compound & symmetry & theory & result \\
\hline
rhombohedral Ba₃SSe₃Sn & R3m, rhombohedral & G0W0 from r²SCAN (with r²SCAN's spin-orbit coupling added) & calculated least direct gap by G0W0 with spin-orbit coupling 2.14 eV; calculated excess of the least direct gap over the band gap by G0W0 with spin-orbit coupling 0.00 eV \\
ZrGe8Si3Se24 & P1 & G0W0 from r²SCAN (with r²SCAN's spin-orbit coupling added) & calculated least direct gap by G0W0 with spin-orbit coupling 2.47 eV; calculated excess of the least direct gap over the band gap by G0W0 with spin-orbit coupling 0.10 eV \\
orthorhombic K₂W₂O₇ (dipotassium ditungstate) & Cmce, orthorhombic & G0W0 from r²SCAN (with r²SCAN's spin-orbit coupling added) & calculated least direct gap by G0W0 with spin-orbit coupling 6.21 eV; calculated excess of the least direct gap over the band gap by G0W0 with spin-orbit coupling 0.01 eV \\
Nb3Cl7 & Cmce & G0W0 from r²SCAN (with r²SCAN's spin-orbit coupling added) & calculated least direct gap by G0W0 with spin-orbit coupling 1.84 eV; calculated excess of the least direct gap over the band gap by G0W0 with spin-orbit coupling 0.00 eV \\
Ti2W8Se13S16 & P-1 & G0W0 from r²SCAN (with r²SCAN's spin-orbit coupling added) & calculated least direct gap by G0W0 with spin-orbit coupling 1.14 eV; calculated excess of the least direct gap over the band gap by G0W0 with spin-orbit coupling 0.18 eV \\
wurtzite-derived zinc titanium nitride & - & G0W0 from r²SCAN (with r²SCAN's spin-orbit coupling added) & calculated least direct gap by G0W0 with spin-orbit coupling 4.03 eV; calculated excess of the least direct gap over the band gap by G0W0 with spin-orbit coupling 0.42 eV \\
trigonal Bi₄GeSe₇ & P-3m1, trigonal & G0W0 from r²SCAN (with r²SCAN's spin-orbit coupling added) & calculated least direct gap by G0W0 with spin-orbit coupling 0.40 eV; calculated excess of the least direct gap over the band gap by G0W0 with spin-orbit coupling 0.00 eV \\
orthorhombic Ca₂O₇Sn₂Zn & Cmc2₁, orthorhombic & G0W0 from r²SCAN (with r²SCAN's spin-orbit coupling added) & calculated least direct gap by G0W0 with spin-orbit coupling 4.34 eV; calculated excess of the least direct gap over the band gap by G0W0 with spin-orbit coupling 0.02 eV \\
GaAl2Se3 & C2/c & G0W0 from r²SCAN (with r²SCAN's spin-orbit coupling added) & calculated least direct gap by G0W0 with spin-orbit coupling 2.61 eV; calculated excess of the least direct gap over the band gap by G0W0 with spin-orbit coupling 0.12 eV \\
triclinic ordered Hf₀.₂₅Zr₀.₇₅SnO₃ & P1, triclinic & G0W0 from r²SCAN (with r²SCAN's spin-orbit coupling added) & calculated least direct gap by G0W0 with spin-orbit coupling 3.40 eV; calculated excess of the least direct gap over the band gap by G0W0 with spin-orbit coupling 0.08 eV \\
monoclinic AgMg₃O₁₂P₃Pd & C2/c, monoclinic & G0W0 from r²SCAN (with r²SCAN's spin-orbit coupling added) & calculated least direct gap by G0W0 with spin-orbit coupling 3.65 eV; calculated excess of the least direct gap over the band gap by G0W0 with spin-orbit coupling 0.02 eV \\
orthorhombic AgBa₃CdF₃S₃ & Pmm2, orthorhombic & G0W0 from r²SCAN (with r²SCAN's spin-orbit coupling added) & calculated least direct gap by G0W0 with spin-orbit coupling 2.92 eV; calculated excess of the least direct gap over the band gap by G0W0 with spin-orbit coupling 0.00 eV \\
GeSbO3(AsO4) & P21 & G0W0 from r²SCAN (with r²SCAN's spin-orbit coupling added) & calculated least direct gap by G0W0 with spin-orbit coupling 5.31 eV; calculated excess of the least direct gap over the band gap by G0W0 with spin-orbit coupling 0.08 eV \\
monoclinic AgIS₂Se₂W₂ & Pc, monoclinic & G0W0 from r²SCAN (with r²SCAN's spin-orbit coupling added) & calculated least direct gap by G0W0 with spin-orbit coupling 1.03 eV; calculated excess of the least direct gap over the band gap by G0W0 with spin-orbit coupling 0.00 eV \\
Bi4TiSi2O12 & I-42d & G0W0 from r²SCAN (with r²SCAN's spin-orbit coupling added) & calculated least direct gap by G0W0 with spin-orbit coupling 5.50 eV; calculated excess of the least direct gap over the band gap by G0W0 with spin-orbit coupling 0.10 eV \\
monoclinic KNH₂ (potassamide) & P2₁/m, monoclinic & G0W0 from r²SCAN & calculated least direct gap by G0W0 with spin-orbit coupling 5.07 eV; calculated excess of the least direct gap over the band gap by G0W0 with spin-orbit coupling 0.00 eV \\
zinc blende aluminium arsenide & - & G0W0 from r²SCAN (with r²SCAN's spin-orbit coupling added) & calculated least direct gap by G0W0 with spin-orbit coupling 3.11 eV; calculated excess of the least direct gap over the band gap by G0W0 with spin-orbit coupling 0.75 eV \\
hexagonal NaSe₂Ta & P6₃/mmc, hexagonal & G0W0 from r²SCAN (with r²SCAN's spin-orbit coupling added) & calculated least direct gap by G0W0 with spin-orbit coupling 1.61 eV; calculated excess of the least direct gap over the band gap by G0W0 with spin-orbit coupling 0.58 eV \\
tetragonal Ba₆Na₄Rb₂Sr₃Te₁₂ & P4/mmm, tetragonal & G0W0 from r²SCAN (with r²SCAN's spin-orbit coupling added) & calculated least direct gap by G0W0 with spin-orbit coupling 2.85 eV; calculated excess of the least direct gap over the band gap by G0W0 with spin-orbit coupling 0.00 eV \\
trigonal As₂CdLi₂Sr & P-3m1, trigonal & G0W0 from r²SCAN (with r²SCAN's spin-orbit coupling added) & calculated least direct gap by G0W0 with spin-orbit coupling 1.37 eV \\
monoclinic LaO₉V₃ & P2₁/m, monoclinic & G0W0 from r²SCAN (with r²SCAN's spin-orbit coupling added) & calculated least direct gap by G0W0 with spin-orbit coupling 4.71 eV; calculated excess of the least direct gap over the band gap by G0W0 with spin-orbit coupling 0.03 eV \\
Sr3SiN3 & R-3 & G0W0 from r²SCAN (with r²SCAN's spin-orbit coupling added) & calculated least direct gap by G0W0 with spin-orbit coupling 0.65 eV; calculated excess of the least direct gap over the band gap by G0W0 with spin-orbit coupling 0.07 eV \\
K3AgSn3Se8 & P4/nbm & G0W0 from r²SCAN (with r²SCAN's spin-orbit coupling added) & calculated least direct gap by G0W0 with spin-orbit coupling 2.34 eV; calculated excess of the least direct gap over the band gap by G0W0 with spin-orbit coupling 0.01 eV \\
monoclinic AgAu₂InO₆Sc₂ & C2/m, monoclinic & G0W0 from r²SCAN (with r²SCAN's spin-orbit coupling added) & calculated least direct gap by G0W0 with spin-orbit coupling 3.11 eV; calculated excess of the least direct gap over the band gap by G0W0 with spin-orbit coupling 0.11 eV \\